Calculated properties

Compound  Theory  Remark  E$_{c}$ − E$_{F}$ at the interface [eV]  E$_{F}$ − E$_{v}$ at the interface [eV]
Zr$_{2}$Ni contact on Ge (111)  r2SCAN with HSE06 band edges  this method failed its lab check  0.53  0.12
Ni (100) contact to 1L arsenene  r2SCAN+rVV10 with HSE06 band edges  this method failed a lab check: a barrier's change between two contacts, against spectra  0.924  1.181